## CsRb2Al3Si14 (space group R-3)
LAK results
volume: 22.4 Å³/atom

## Al4SiC2 (space group P3)
r2SCAN results
energy of formation: -0.05 eV/atom

## RbFeO2 (space group Pna2_1), element: Fe
r2SCAN results
range of the isomer shifts of ⁵⁷Fe's sites: 0.00 mm/s
quadrupole splitting of ⁵⁷Fe: 0.17 mm/s

## BaGaSe2 (space group C2/m)
r2SCAN results
density: 4.24 g/cm³
cohesive energy: 4.01 eV/atom